Computed values

r2SCAN+rVV10 gives C6H16FeN2O6P2 [P-1] a formation energy per atom of -0.39 eV per atom.
r2SCAN+rVV10 gives LaSnOTe2 [P4/nmm] a formation energy per atom of -1.75 eV per atom.
DFT (r2SCAN) predicts that Fe2Rh4Pt3 [P-1] has a formation energy per atom of -0.14 eV per atom.
DFT (r2SCAN) gives Na3Y2MnS6 [C2/m] a formation energy per atom of -1.76 eV per atom.